First-principles data

We ran DFT-HSE06 on a neutral Cu vacancy (V_Cu) (next to 2 Cu and 10 Pd) in Cu3Pd7 (C2/m, monoclinic) (palladium-rich, 30 atoms/cell) (remark: doubtful: it includes the strain energy of another functional's geometry) and found that its formation energy is 1.12 eV.
We ran DFT-PBEsol on a neutral Ga vacancy (site 3 of 4) in Ga4B3As7 (Cm) (42-atom cell, from the pure elements) (remark: doubtful) and found that its formation energy is 1.79 eV.
When a neutral Tl vacancy in TlAsTe2 (R3m) (28-atom cell, from the pure elements) is calculated with DFT-HSE06 (remark: doubtful: it includes the strain energy of another functional's geometry), the formation energy is 0.92 eV.
We ran r²SCAN+rVV10 on a neutral Pb vacancy (V_Pb) (next to 7 F) in Pb7F12Cl2 (P-6, hexagonal) (42-atom supercell, elemental reference states) and found that its formation energy is 5.99 eV.
We ran PET-OMat-S (machine-learned potential) on a neutral Sc vacancy in Sc6IrO12 (R-3) (38-atom cell, from the pure elements) and found that its formation energy is 11.56 eV.
When a neutral Ti vacancy (V_Ti) in RuTiK2O6 (Fm-3m, cubic) (40-atom supercell, elemental reference states) is calculated with DFT-HSE06 (remark: doubtful: it includes the strain energy of another functional's geometry), the formation energy is 10.03 eV.
We ran PET-OMat-S+D3(BJ) (machine-learned potential) on a neutral N vacancy (V_N) (site 2 of 3) in anti-B-sesquioxide-type magnesium nitride (magnesium-rich, 45 atoms/cell) and found that its formation energy is 1.32 eV.
We ran PET-OMAD-S (machine-learned potential) on neutral N on the Zn site (N_Zn) in ZnTi3N (P6_3/mmc, hexagonal) (30-atom supercell, elemental reference states) and found that its formation energy is -0.35 eV.
When a neutral Si vacancy (V_Si) (site 7 of 11) in Ge5Si11 (P3m1, trigonal) (silicon-rich, 64 atoms/cell) is calculated with DFT-r2SCAN (remark: doubtful: the cell, or its vacuum, may be too small for this result), the formation energy is 2.90 eV.
When neutral F in an interstitial position (F_i) in AlGa5N6 (Pmm2, orthorhombic) (48-atom supercell, elemental reference states) is calculated with DFT-HSE06 (remark: doubtful: it includes the strain energy of another functional's geometry), the formation energy is 1.80 eV.
We ran r²SCAN+rVV10 on a neutral Zn vacancy (V_Zn) in ZnSc3O (Pm-3m, cubic) (40-atom supercell, elemental reference states) and found that its formation energy is 4.20 eV.
We ran r²SCAN+D3(BJ) on neutral B in an interstitial position (B_i) in Pd3ZrSc2 (P4/mmm, tetragonal) (24-atom supercell, elemental reference states) (remark: doubtful: it includes the strain energy of another functional's geometry) and found that its formation energy is -0.70 eV.
When a neutral native Te interstitial (Te_i) in HgCdMg2Te4 (I-4, tetragonal) (32-atom supercell, elemental reference states) is calculated with vdW-DF-cx (remark: doubtful: it includes the strain energy of another functional's geometry), the formation energy is 1.49 eV.
We ran PET-OMat-S (machine-learned potential) on neutral Pd on the Cu site (Pd_Cu) (next to 6 Cu and 8 Pd) in Cu5Pd6Ge (Immm, orthorhombic) (24-atom supercell, elemental reference states) and found that its formation energy is 0.33 eV.
We ran DFT-PBEsol on neutral Ag on the Sc site (Ag_Sc) (8-fold site) in Ag3PdSc4 (P4/mmm, tetragonal) (32-atom supercell, elemental reference states) and found that its formation energy is 0.70 eV.
We ran DFT-r2SCAN on a neutral In vacancy (site 3 of 8) in Au5In8Sb2 (Cm) (45-atom cell, from the pure elements) and found that its formation energy is 0.45 eV.
When a neutral B-on-Al antisite in AlBNP (Pmc21) (64-atom cell, from the pure elements) is calculated with DFT-PBEsol (remark: doubtful: the cell isn't fully relaxed), the formation energy is 1.63 eV.
We ran DFT-r2SCAN on a neutral Al interstitial in YSc2AlC (P4/mmm) (30-atom cell, from the pure elements) and found that its formation energy is 1.31 eV.
We ran MS1 on a neutral Ni vacancy (V_Ni) in Ga2NiPtSr (P4/nmm, tetragonal) (30-atom supercell, elemental reference states) (remark: doubtful: it includes the strain energy of another functional's geometry) and found that its formation energy is 0.52 eV.
We ran DFT-r2SCAN on a neutral N vacancy (V_N) in Ga3NAs2 (C222_1, orthorhombic) (24-atom supercell, elemental reference states) and found that its formation energy is 2.35 eV.
We ran DFT-HSE06 on neutral C in an interstitial position (C_i) in SnGaMg6 (P4/mmm, tetragonal) (32-atom supercell, elemental reference states) (remark: doubtful: it includes the strain energy of another functional's geometry) and found that its formation energy is 0.70 eV.
When neutral S on the Se site (S_Se) in Mo3TiS6Se2 (Pmm2, orthorhombic) (24-atom supercell, elemental reference states) is calculated with PET-OMAD-S (machine-learned potential) (remark: doubtful: it includes the strain energy of another functional's geometry), the formation energy is -0.31 eV.
When a neutral S-on-Sn antisite (site 3 of 3) in HfSn3S6Se2 (P3m1) (36-atom cell, from the pure elements) is calculated with rev-vdW-DF2, the formation energy is 2.72 eV.
We ran DFT-HSE06 on a neutral F vacancy in Ba2Fe2OSe2F2 (I4/mmm) (36-atom cell, from the pure elements) (remark: doubtful: it includes the strain energy of another functional's geometry) and found that its formation energy is 5.82 eV.